DFT results

gas-phase dissociative ionization e⁻ + MgCp(NHMe) → MgCp + NHMe⁺ (rearranged) + 2 e⁻ | B2GP-PLYP-D3(BJ)//ωB97X-D3(BJ) (remark: not checked against measurements) | minimum energy thermochemically required for the reaction at 0 K: 9.09 eV
gas-phase dissociative electron attachment e⁻ + GeMe2(NH2)2 → GeMe(NH2)2 + CH3⁻ | B2GP-PLYP-D3(BJ)//ωB97X-D3(BJ) (remark: not checked against measurements) | minimum energy thermochemically required for the reaction at 0 K: 3.34 eV